Simulation summary

crystal; space group; system; method; result
InAl5As6; P3m1; +3.6% shear strain between [1-100] and [11-20]; PBEsol; "avg. NN distance r_NN 2.466 Å; minimum distance from In to its nearest neighbors 2.558 Å; distance from indium to the furthest atom in its first coordination sphere 2.626 Å"
ScLaO3; Pm-3m, No. 221; at the lattice parameters of LaFeO3; PBEsol; "avg. NN distance r_NN 2.060 Å; average Sc-site bond length (6 nearest neighbors) 1.902 Å"
Ti3Hf2N5; C2/m, No. 12; +2.25% [001] uniaxial strain, lateral dimensions fixed; r²SCAN; "avg. NN distance r_NN 2.131 Å; minimum distance from Hf to its nearest neighbors 2.147 Å; distance from hafnium to the furthest atom in its first coordination sphere 2.282 Å"
Si6Ge5C; Cm; +3.6% shear strain between [001] and [010]; r²SCAN; "avg. NN distance r_NN 2.183 Å; minimum distance from Si to its nearest neighbors 1.956 Å; distance from silicon to the furthest atom in its first coordination sphere 2.361 Å"
Sn2Hf2SSe7; -; two-dimensional (2D) nanosheet; PBEsol; "avg. NN distance r_NN 2.627 Å; vertical distance between the top and bottom atoms 3.218 Å; a 7.378 Å; unit-cell parameter b 13.21 Å; average Hf-site bond length (6 nearest neighbors) 2.659 Å"
Y2SeTe2; P-6m2, No. 187; at the lattice parameters of Y2STe2; PBE; "avg. NN distance r_NN 2.911 Å; average Se-site bond length (3 nearest neighbors) 2.586 Å"
SnS; Fm-3m; on the lattice of SnSe; PBEsol; "avg. NN distance r_NN 2.970 Å; average S-site bond length (6 nearest neighbors) 2.970 Å"
hcp Au; -; (11-20) in-plane biaxial strain of +1.6%, no out-of-plane cell relaxation; PBE; "avg. NN distance r_NN 2.921 Å; minimum distance from Au to its nearest neighbors 2.921 Å; distance from gold to the furthest atom in its first coordination sphere 3.008 Å"
ReSSe; -; two-dimensional (2D) nanosheet, at the lattice parameters of VSSe; PBE; "avg. NN distance r_NN 2.444 Å; vertical distance between the top and bottom atoms 3.387 Å; average Re-site bond length (6 nearest neighbors) 2.490 Å"
MnP-type PdGe; Pnma; +2.4% shear strain between [100] and [001]; PBE; "avg. NN distance r_NN 2.523 Å; minimum distance from Pd to its nearest neighbors 2.500 Å; distance from palladium to the furthest atom in its first coordination sphere 3.055 Å"
MoW2NbS8; Pmm2, No. 25; (010) in-plane biaxial strain of +2%, no out-of-plane cell relaxation; PBE+D3(BJ); "avg. NN distance r_NN 2.422 Å; minimum distance from S to its nearest neighbors 2.412 Å; distance from sulfur to the furthest atom in its first coordination sphere 2.469 Å"
Mn2Co3Pd3; P-4m2; on the lattice of Mn2Co3Ni3; PBE; "avg. NN distance r_NN 2.444 Å; average Pd-site bond length (12 nearest neighbors) 2.519 Å"
InGaZnO4; R3m; +1.12% shear strain between [0001] and [1-100]; PBEsol; "avg. NN distance r_NN 1.984 Å; minimum distance from Ga to its nearest neighbors 1.915 Å; distance from gallium to the furthest atom in its first coordination sphere 1.974 Å"
GeSn3O4; -; two-dimensional (2D) nanosheet; PBEsol; "avg. NN distance r_NN 2.135 Å; vertical distance between the top and bottom atoms 2.400 Å; a 5.278 Å; average Ge-site bond length (4 nearest neighbors) 2.080 Å"
CsAu2Br3; Cmcm; on the lattice of CsAu2I3; PBE; "avg. NN distance r_NN 2.856 Å; average distance from the Br site to its first coordination shell 2.896 Å"
CuBr; F-43m, No. 216; at the lattice parameters of CuCl; PBE; "avg. NN distance r_NN 2.356 Å; average Br-site bond length (4 nearest neighbors) 2.356 Å"
Co12MoNb3; P4/mmm, No. 123; (001) in-plane biaxial strain of +2%, no out-of-plane cell relaxation; PBE; "avg. NN distance r_NN 2.566 Å; minimum distance from Mo to its nearest neighbors 2.550 Å; distance from molybdenum to the furthest atom in its first coordination sphere 2.573 Å"
ZrWSe4; P-6m2, No. 187; at the lattice parameters of WMoSe4; PBE+D3(BJ); "avg. NN distance r_NN 2.583 Å; average Zr-site bond length (6 nearest neighbors) 2.634 Å"
WNb2TaB4; R3m, No. 160; at the lattice parameters of TaNb2WC4; PBE; "avg. NN distance r_NN 2.221 Å; average B-site bond length (6 nearest neighbors) 2.228 Å"
GaIn3Te2Se2; F222, No. 22; +2% [001] uniaxial strain, lateral dimensions fixed; r²SCAN; "avg. NN distance r_NN 2.893 Å; minimum distance from In to its nearest neighbors 2.626 Å; distance from indium to the furthest atom in its first coordination sphere 3.592 Å"
CdI2; -; two-dimensional (2D) nanosheet; r²SCAN; "avg. NN distance r_NN 3.015 Å; vertical distance between the top and bottom atoms 3.434 Å; a 4.292 Å; average I-site bond length (3 nearest neighbors) 3.015 Å"
Ga2Sc3YN6; Pmm2, No. 25; at the lattice parameters of YSc3In2N6; PBE; "avg. NN distance r_NN 2.218 Å; average Ga-site bond length (6 nearest neighbors) 2.323 Å"
Cd2SSe; P-4m2; +2.4% shear strain between [100] and [001]; PBEsol; "avg. NN distance r_NN 2.552 Å; minimum distance from S to its nearest neighbors 2.532 Å; distance from sulfur to the furthest atom in its first coordination sphere 2.534 Å"
B4N3As; Amm2, No. 38; at the lattice parameters of B4N3P; r2SCAN+rVV10; "avg. NN distance r_NN 1.522 Å; average As-site bond length (3 nearest neighbors) 1.723 Å"